Computed values

Within r2SCAN+rVV10, tetragonal Se1 Si1 Ti1 [I4/mmm, #139] (remark: the magnetic order is undecided) is found to have a magnetic moment per atom of 0.06 μ_B/atom. Cu2CdO4 [Fddd] was studied in r2SCAN meta-GGA, where its magnetic moment per atom equals 0.00 μ_B/atom.